Simulation summary

crystal, space group, theory, result
Sr2MnTiO5 (strontium manganese titanium oxide), Ima2, r2SCAN+U, total magnetic moment per atom 0.00 μB per atom
gadolinium titanium tantalate, P312, HSE06 hybrid DFT, volume 12.7 Å³/atom
Sr2W2N5 (strontium tungsten nitride), C2/m, r2SCAN meta-GGA, G 53 GPa; elastic modulus 137 GPa
intermetallic MoOs3, Pm-3m, r2SCAN meta-GGA, total magnetic moment per atom 0.00 μB per atom